First-principles data

Crystal & Space group & Case & Method & Remark & Result \\
\hline
ligand-exchange pathway from TiF$_{4}$ + AlI$_{3}$ to TiF$_{3}$I + AlFI$_{2}$ in the gas phase & - & - & collision-limit rate theory on PBE0-D3(BJ)//ωB97X-D3(BJ) & not checked against measurements; no saddle was found, and the real rate may be far lower & upper-bound log₁₀[k$_{∞}$(100 °C)/(cm³ molec⁻¹ s⁻¹)] -10.3; upper-bound log₁₀[k$_{∞}$(200 °C)/(cm³ molec⁻¹ s⁻¹)] -10.0; upper-bound log₁₀[k$_{∞}$(300 °C)/(cm³ molec⁻¹ s⁻¹)] -9.8; upper-bound log₁₀[k$_{∞}$(400 °C)/(cm³ molec⁻¹ s⁻¹)] -9.7 \\
GaSb (gallium antimonide) & F-43m & intrinsic stacking fault (ISF) on (111), with 10×10²⁰ free electrons per cm³ & HSE06 on r2SCAN geometries & not checked against measurements & planar fault energy 35.7 mJ/m² \\
am-Al$_{2}$O$_{3}$ with 7.2 F per nm² of surface & - & reaction Al* + 3 F* + 2 SiI4(g) → Al vacancy + AlFI2(g) + 2 SiFI3(g) at a top Al atom (originally bonded to 2 O and 2 F), 1.11 nm² cell & rev-vdW-DF2//r2SCAN+rVV10 & r2SCAN+rVV10 missed its lab check on which materials etch; one patch of a glass that a learned potential made; the surface is metastable, as it has a lower form & overall reaction energy per atom removed 2.45 eV \\
H-covered Si(001)-2×1, with one Ge atom just under the site & - & reaction Si3H8(g) + H* → SiH3* + Si2H6(g) (exchange with a surface group; the molecule's Si atom gives one of its own H atoms to the leaving group, and takes the surface's) at a surface Si atom, 2.36 nm² cell & rev-vdW-DF2//r2SCAN+rVV10 & not checked against measurements; a higher saddle may lie on the way; a lower path may exist & ΔE‡ (from the adsorbed state) 1.75 eV; apparent barrier referenced to separated reactants 1.30 eV; reverse reaction barrier relative to the adsorbed product state 1.87 eV; overall reaction barrier, maximum energy rise from any state to a subsequent state, including product desorption 1.75 eV \\
dried amorphous SiO2, with strained, exposed Si and 1.4 free OH per nm² & - & surface O atom (bonded to N of the adsorbate; 0.6 Å below the adsorbate-free surface's top heavy atom) beside reacted NF3 (split into FNO (with O from the slab, with no bond to the surface) and 2 × F (on Si)), coverage 0.69 per nm² & r2SCAN+rVV10 & one small patch, and a learned potential made the glass; the surface is metastable, as it has a lower form; other products may be lower & length of the O-N bond to the adsorbed species 1.11 angstrom \\
[SiO(H$_{2}$SiO$_{4}$)(OH)$_{2}$]²⁻ dianion in the aqueous phase & - & tetrahedral, singlet, ligand bound by 1 O, protonated at O ×2; ligand, in any protonation state: silicate & B3LYP-D4/C-PCM with 12 explicit outer waters & - & Si–O(ligand) distance (mean) 1.639 angstrom; mean Si–oxo bond distance 1.588 angstrom; average silicon–hydroxide bond distance 1.663 angstrom; number of solute–outer water hydrogen bonds with the solute as donor 4; count of accepted hydrogen bonds from outer-sphere water 9 \\
amorphous Si$_{3}$N$_{4}$ with 4.3×10¹⁴ cm⁻² NH$_{2}$ and 4.3×10¹⁴ cm⁻² NH & - & reaction Mo(CO)6 → Mo(CO)5* + CO at a full inhibitor layer of butylamine (bound by BuNH2 → C4H11N*; 1.7 per nm²), less one molecule per cell,, 1.16 nm² cell, gas at 10 Pa & transition-state theory on r2SCAN+rVV10 & not checked against measurements; its edge-sharing tetrahedra may be unusually reactive; one patch of a glass that a learned potential made; the slab has a lower form; with estimated vibrations & common logarithm of the net per-site reaction rate in s⁻¹ at 150 °C, competition from other reactions ignored -7.7; common logarithm of the net per-site reaction rate in s⁻¹ at 250 °C, competition from other reactions ignored -6.3; common logarithm of the net per-site reaction rate in s⁻¹ at 350 °C, competition from other reactions ignored -5.3 \\
(110) surface of molybdenum with a 2×1 superstructure of oxygen in threefold hollows at half-monolayer coverage & - & C atom (bonded to 3 H and Hf) of intact adsorbed HfCp2Me2, coverage 0.89 per nm² & PBEsol ΔSCF on r2SCAN+rVV10 geometries & not checked against measurements; at best metastable, as a reacted form is lower; the hole is probably overscreened in this small cell & core-level C 1s binding-energy shift (relative to C bonded to 3 H and Hf in gaseous HfCp2Me2, after adding the adsorbate-free surface's work function) 0.23 eV \\
gas-phase dissociation SiH2(NHMe2) → SiH2 + HNMe2 & - & - & B2GP-PLYP-D3(BJ)//ωB97X-D3(BJ) & not checked against measurements & bond dissociation energy at 0 K 1.42 eV \\
gas-phase protolysis Pt(CH3)2(cod) + N2H4 → Pt(NH2NH)(CH3)(cod) + CH4 & - & cod: 1,5-cyclooctadiene & ωB97X-D3(BJ) & - & bond length r(Pt–C) (reactant 1, reacting bond) 2.06 angstrom; Mayer bond order of the first reactant's reacting platinum–carbon bond 0.93; q(Pt) (Hirshfeld, reactant 1) 0.36 e; internuclear distance of the reacting H–N bond in the second reactant 1.02 angstrom; second-reactant Mayer bond order for the H–N bond that undergoes reaction 0.99 \\
alpha-gallium(III) oxide & R-3c & silver atom occupying a gallium lattice site ($\mathrm{Ag_{Ga}}$) & r2SCAN with HSE06 band edges & such peaks were too low in GaN & emission maximum assuming radiative hole capture by a center of charge -1 1.86 eV \\
nitrogen-on-oxygen substitutional defect in amorphous indium-gallium-zinc oxide (In:Ga:Zn molar ratio of 3:1:1) & - & at an O site originally bonded to In at 2.09 Å, In at 2.12 Å, In at 2.15 Å & DD-PBE0 & a learned potential made the glass; not checked against measurements, and a related check on crystals missed; a single hole may be bound too weakly; one site in one model & donor ionization energy (+/0) 1.09 eV; (0/-) level's depth below the conduction band minimum 0.37 eV; (+/0) level relative to the valence band maximum 2.02 eV; acceptor ionization energy (0/-) 2.74 eV \\
hydrogenated amorphous carbon with 36 atomic percent hydrogen (simulated as C$_{96}$H$_{54}$) & - & one CH4 molecule, at one cell's bottleneck, in a ring of 17 C atoms, centred 1.57 Å from the nearest atom of the undisturbed glass, closest contact H to H 1.51 Å, at the transition state & r2SCAN+rVV10 & the glass is a bond-switching model; a lower path may be missing & Bader charge q$_{mol}$ of the molecule -0.02 e; length of the molecule's longest bond 1.091 angstrom; maximum atomic displacement of the glass 0.87 angstrom; distortion energy of the glass matrix 1.25 eV \\
aqueous Si–N hydrolysis of the Si(NHSiH$_{3}$)$_{3}$-NH$_{2}$ cluster model of SiN_x with water as the attacking species & - & 3 further explicit waters, in pure water, associative path & ωB97M-V/SMD//B3LYP-D4 & this method missed its lab check; ωB97M-V's Si-N barriers are far below those from measured etch rates & Gibbs free energy barrier at 25 °C (largest rise from the reactants or any preceding minimum) 89.0 kJ mol⁻¹; log10 of the pseudo-first-order Eyring rate constant per bond in s⁻¹ at 25 °C in pure water -2.8 \\
Al(CH3C(O)CHC(O)CH3)I2 adsorbed at the Al/Ni-terminated (110) face of NiAl & - & acac: acetylacetonate & detailed balance with unit sticking on rev-vdW-DF2 & this method missed its lab check on binding energies & lg(k$_{des}$/s⁻¹) at T = 200 °C 9.4; lg(k$_{des}$/s⁻¹) at T = 300 °C 11.4; lg(k$_{des}$/s⁻¹) at T = 400 °C 12.7 \\
Al_Si substitutional defect at the coincidence-site interface of tetragonal-phase MoSi$_{2}$(110) and Ti-terminated TiN(111) & - & one solute atom per 0.71 nm², matched at 4:9 surface cells, rotated by 0.1°, TiN strained by 0.9% and 0.6% & RPBE & the same calculation in r2SCAN missed its lab check; an idealized interface, with no sites tried inside the TiN; the conductor would break within itself first & Rice-Wang embrittlement energy per solute atom, signed negative for embrittlers and positive for cohesion enhancers, solute ending up on the TiN fracture surface 1.04 eV \\
interstitial In in organosilicate glass (SiCOH) where methyl groups number one-third of the Si atoms & - & mean over cells' lowest sites & r2SCAN+rVV10 on r2SCAN geometries & not checked against measurements; the glass is a bond-switching model & (+/0) level relative to the valence band maximum 4.46 eV \\
a parallel bilayer of MoS2 in AbA BcB stacking & - & sites lettered from the bottom, anions in capitals, doped by two symmetric gates, carriers at 300 K, atoms held fixed, steps are vacuum above minus below, each extrapolated to the plane midway between the outermost atoms & LDA & the same calculation in r2SCAN+rVV10 missed its lab check & potential jump when doped with 3×10¹³ e⁻/cm² -44.3 mV \\
substitutional H on an O site in amorphous gallium zinc oxide (Ga/Zn = 1/1) & - & charge +1, with H bonded to Zn at 1.68 Å, Zn at 1.71 Å, and 2.60 Å from the nearest O & r²SCAN & a learned potential made the glass; this method's wavenumbers just missed their lab check & harmonic ν$_{max}$ of H 1506 cm^-1; Bader charge of H -0.45 e \\
rhombohedral yttrium oxyfluoride & - & silicon atom occupying a fluorine lattice site ($\mathrm{Si_{F}}$) & r²SCAN & this charge state isn't settled & nearest-neighbour Si–Y distance, charge state -4 2.49 angstrom; off-center displacement of Si (charge state -4) 0.85 angstrom \\
SiH$_{4}$(ad) + F(ad) → SiH$_{3}$(ad) + HF(ad) on TiSi$_{2}$(021) (C49 phase, Si termination, a < c < b) & - & - & RPBE//rev-vdW-DF2 & not checked against measurements & ΔE$_{rxn}$ (species adsorbed separately) 0.18 eV \\
reaction TaCp(CO)4* + H* → Ta(CO)4* + CpH* on Si-terminated TaSi2(10-12) & - & - & rev-vdW-DF2 & this method missed its lab check; the surface itself rearranges; a lower path, on which other bonds change too, may exist; DFT didn't follow the whole path & reaction barrier referenced to the separately adsorbed reactants 1.58 eV \\
InGaZnO$_{4}$ (amorphous) & - & O atom (bonded to 1 In and 2 Ga; 3.33 Å from the defect) at interstitial H (charge -1; as a hydroxyl; nearest metals Zn at 2.4 Å, Ga at 2.4 Å, Zn at 2.7 Å, In at 3.1 Å and In at 3.3 Å) & r²SCAN & such values missed their lab check; a learned potential made the glass; metals trap two of the electrons, and in HSE06 such forms are almost never as stable as charge +1; includes a lasting rearrangement of the glass & C_Q(¹⁷O) 4.83 MHz; quadrupole asymmetry parameter η 0.83 \\
splitting of the silicon model compound Si(SiH$_{3}$)F$_{2}$-SiH$_{3}$ at the Si-Si bond by the H$_{2}$F$_{3}$⁻ anion in water & - & 3 further explicit waters, etchant at 1 mol/L, associative path & ωB97M-V/C-PCM//B3LYP-D4 & this method missed its lab check; rough, as its top isn't a saddle & Gibbs free energy barrier at 25 °C (largest rise from the reactants or any preceding minimum) 69.2 kJ mol⁻¹; per-bond log10 TST rate (rate in s⁻¹) for 1 M etchant at T = 25 °C 0.7 \\
CpTiCl3* + Al(CH$_{3}$)$_{2}$Cl* → CpTiCl2* + Al(CH$_{3}$)$_{2}$Cl$_{2}$* on the Al-terminated Al$_{3}$Ti(110) surface & - & - & rev-vdW-DF2 & this method missed its lab check; an adsorbate has partly split; only an estimate, as no saddle converged; the top lies below the separated reactants or products & reaction barrier referenced to the separately adsorbed reactants -0.09 eV \\
the gas-phase dissociative electron attachment e⁻ + SiF3Cl → SiF2Cl + F⁻ & - & - & CCSD(T)//ωB97X-D3(BJ) & not checked against measurements & 0 K thermochemical threshold energy 3.63 eV \\
GaN(0001)-2x2 (N adatoms, otherwise H-covered) & - & reaction NH2* + H* → NH3(g) (recombinative desorption) at an adatom and the nearest rest atom (N-H and Ga-NH2), 1.05 nm² cell & r2SCAN+rVV10 & - & Bader charge on the reacting Ga atom in the transition state 1.68 e; Bader charge on the reacting H atom in the transition state 0.48 e \\
free-standing (100) slab of monoclinic (P21/c) HfO$_{2}$ with 6 cation layers & - & with 1 NH3 taken up on each face per 27 Å² cell & HSE06 on r2SCAN+rVV10 geometries & not checked against measurements; sensitive to the arrangement of H; the k-mesh can miss a band edge & electron affinity (EA) based on the bulk conduction band edge, averaged over the top and bottom surfaces 0.91 eV \\
TaBe2 & Fd-3m & r2SCAN structure & PBEsol + Boltzmann transport with a constant mean free path & the same calculation in r2SCAN missed its lab check; the mean Hall coefficient's sign depends on the scattering that is assumed & Hall carrier concentration n$_{H}$ at 295 K (from the magnitude of the mean R$_{H}$) 17.5 ×10²² cm⁻³; Hall mobility per nanometre of carrier mean free path (T = 295 K) 0.225 cm²/Vs \\
electron-impact dissociative attachment of CdF$_{2}$ gas forming CdF and F⁻ & - & - & CCSD(T)//ωB97X-D3(BJ) & not checked against measurements & 0 K thermochemical threshold energy 1.09 eV \\
SiClF$_{2}$ adsorbed on Si-terminated MnP-type RhSi(011) (axes b < a < c) & - & - & rev-vdW-DF2 & some starts fell apart, so it may be short-lived & smallest bond length between Si of the adsorbate and Rh of the surface 2.29 angstrom; smallest bond length between Cl of the adsorbate and Si of the surface 2.37 angstrom; d(F–Si) in the adsorbate 1.61 angstrom; d(Si–Cl) in the adsorbate 2.27 angstrom \\
BN (boron nitride) & F-43m & nickel atom occupying a boron lattice site ($\mathrm{Ni_{B}}$), in its lowest form at each charge & HSE06 & not checked against measurements & ΔE^f (q = 0, hydrostatic, ΔV/V$_{0}$ = -1.5%) 328 meV; ΔE^f (q = 0, hydrostatic, ΔV/V$_{0}$ = +1.5%) -319 meV; strain-induced change in formation energy of the defect in charge state 0, most favourable orientation, (001) biaxial strain of -2% 675 meV; strain-induced change in formation energy of the defect in charge state 0, most favourable orientation, (001) biaxial strain of +2% -666 meV; E$_{form}$(ε = -1%) − E$_{form}$(ε = 0), uniaxial σ ∥ [110], q = 0, lowest-energy orientation 169 meV; E$_{form}$(ε = +1%) − E$_{form}$(ε = 0), uniaxial σ ∥ [110], q = 0, lowest-energy orientation -170 meV \\